LAK ΔSCF on r²SCAN geometries predicts that an O atom (neighbours Ga at 1.80 Å (which has 4 O), Zn at 1.94 Å (4 O), Zn at 1.95 Å (4 O)) in amorphous InGaZnO4 (cooled at 3 K/ps) (defect-free, quenched sample 1) (remark: not checked against measurements; a learned potential made the glass) has a core-level O 1s binding-energy shift (relative to its element's mean in the defect-free film) of -0.34 eV.
ωB97M-V without VV10//ωB97X-D3(BJ) predicts that gaseous TeH(NEtMe) (name: (ethylmethylamido)hydridotellurium) has a dipole moment of 0.91 D.
DFT-PBEsol gives the band of the Ge-Si stretch of SiH2 bonded to Cl and Ge (one mode per cell) at the reacting site after the step SiH2Cl2(g) → SiH2Cl* + Cl* (at neighbouring atoms of two dimers in one row (bare Ge and bare Ge)) on Si(001)-(2×1) surface terminated with hydrogen except at the reaction site (2.4 nm² cell) (remark: the product may have lower forms) a mean length of the stretching bonds of 2.384 Å.
transition-state theory on optB88-vdW//r²SCAN+rVV10 predicts that the reaction N-H* + RuCp2 → N-Ru(C5H5)* + CpH (RuCp2 = bis(cyclopentadienyl)ruthenium) on β-Si3N4(0001) with mixed OH/NH termination (6.0 and 6.0 groups per nm², respectively) (1.50 nm² cell, gas at 10 Pa) (remark: r2SCAN+rVV10 missed its lab check on sticking probabilities; a higher saddle may lie on the way; a lower path may exist; a structure isn't fully relaxed; the slab has a lower form; with estimated vibrations) has a log10 of the net rate per site in s⁻¹, ignoring competing reactions (150 °C) of -23.0, a log10 of the net rate per site in s⁻¹, ignoring competing reactions (250 °C) of -18.6, a log10 of the net rate per site in s⁻¹, ignoring competing reactions (350 °C) of -15.6 and a log10 of the net rate per site in s⁻¹, ignoring competing reactions (450 °C) of -13.5.
transition-state theory on r²SCAN+rVV10 gives the reaction O-H* + MoCl5 → O-MoCl4* + HCl at a full inhibitor layer of bis(dimethylamino)dimethylsilane (bound by SiMe2(NMe2)2 + H* → SiC4H12N* + C2H7N; 1.8 per nm²) on amorphous Al2O3 film surface with an areal OH density of 7.2/nm² (1.11 nm² cell, gas at 10 Pa) (remark: not checked against measurements; from a constrained structure, not a true saddle; one patch of a glass that a learned potential made; the slab has a lower form; the top may be a constrained point on the way into the layer; with estimated vibrations) a log10 of the net rate per site in s⁻¹, ignoring competing reactions (250 °C) of 2.4, a log10 of the net rate per site in s⁻¹, ignoring competing reactions (400 °C) of 1.7 and a log10 of the net rate per site in s⁻¹, ignoring competing reactions (550 °C) of 1.3.
optB88-vdW//rev-vdW-DF2 predicts that the reaction H2O* + Br* → HBr* + OH* on Mo/N-terminated β-Mo2N(001) (remark: not checked against measurements) has a reaction energy (each species adsorbed separately) of 1.51 eV.
DFT-r2SCAN predicts that a substitutional N impurity at the O site next to a substitutional F impurity at the O site (NO–FO) in ordered Hf0.5Zr0.5O2 (Pc) (polar orthorhombic phase, Hf and Zr in alternate (001) planes, charge +2, on the O site with 2 Hf at 2.04 to 2.13 Å and 1 Zr at 2.17 Å and the O site with 2 Zr at 2.04 to 2.16 Å and 1 Hf at 2.13 Å, atom: F with 2 Hf at 2.15 to 2.23 Å, 1 Zr at 2.38 Å and 4 O at 2.51 to 2.71 Å, part of the defect) has a Bader charge of F (ground state) of -0.80 e.
r²SCAN ΔSCF gives an O atom (bonded to 4 Al at 1.91 to 1.98 Å; 4.7 Å into the amorphous Al2O3 from the electrode's outer plane) in a stack of amorphous Al2O3 sandwiched between two Ru(0001) electrodes (remark: atoms' shifts narrowly missed their lab check; one small model of the interface; the stack has a lower, rebuilt form; the shift's zero is unsure by a few tenths of an eV) a core-level O 1s binding-energy shift (relative to the mean line 3 to 5.5 Å from the metal in the amorphous Al2O3) of 0.40 eV.
harmonic transition-state theory on RPBE//rev-vdW-DF2 predicts that the reaction Ru(EtCp)(dmpd)* → Ru(cyclo[C(CHCH3)CHCHCHCH])(dmpd)* + H* on Ru(0001) precovered with 1.3 dmpd per nm² (1.59 nm² cell, dmpd: 2,4-dimethylpentadienyl) (remark: any barrier to entering the layer is left out; may be too fast, as any rise to the separated fragments isn't counted) has a log10 of the reaction probability per collision from the gas (300 °C, if the layer doesn't block it) of -21.6.
r²SCAN+rVV10 predicts that a Si atom (in C4H10O2Si; bonded to 2 O, and to 2 O of the surface) of the adsorbed product of the step O-H* + O-Si(OEt)3* → (O)2Si(OEt)2* + EtOH (earlier: Si(OEt)4 binds at O-H and loses OEt as EtOH) on am-SiO2 with a surface OH concentration of 4.1 per nm² (coverage 0.69 per nm²) (remark: one small patch, and a learned potential made the glass; the surface is metastable, as it has a lower form; the product may have lower forms) has a shortest bond length Si-O of 1.61 Å, a longest bond length Si-O of 1.62 Å, a shortest bond length Si-O (to the surface) of 1.63 Å, a longest bond length Si-O (to the surface) of 1.66 Å and a height above the adsorbate-free surface's top heavy atom of 0.5 Å.
DFT-r2SCAN predicts that Ti substituting for Al at the Σ3 (111)[1-10] symmetric tilt grain boundary in RuAl with the CsCl structure (one solute atom per 0.62 nm²) (remark: not checked against measurements) has a segregation energy from a substitutional site in bulk RuAl (negative if bound) (most stable site) of 0.27 eV.
transition-state theory on ωB97M-V//r²SCAN+rVV10 predicts that the ligand transfer F* + HCl → Cl* + HF, which hands Cl to the added Al atom (originally bonded to 5 F) on alpha-AlF3 (01-12) slab with one surplus AlF3 formula unit on the surface (1.92 nm² cell) (remark: r2SCAN+rVV10 missed its lab check on barriers; a higher saddle may lie on the way; the barrier may be largely the molecule's release from another site) has a log10 of the rate of crossing the barrier in s⁻¹ (from the gas at 1 Torr, per free site, 150 °C) of -5.5, a log10 of the rate of crossing the barrier in s⁻¹ (from the gas at 1 Torr, per free site, 250 °C) of -4.0, a log10 of the rate of crossing the barrier in s⁻¹ (from the gas at 1 Torr, per free site, 350 °C) of -2.9, a log10 of the rate constant of crossing the barrier in s⁻¹ (from the adsorbed state, 150 °C) of -5.2, a log10 of the rate constant of crossing the barrier in s⁻¹ (from the adsorbed state, 250 °C) of -1.6 and a log10 of the rate constant of crossing the barrier in s⁻¹ (from the adsorbed state, 350 °C) of 0.9.